Calculated properties

- trigonal AlBNP (space group P3m1): PBEsol mean electron effective mass 0.42 m_e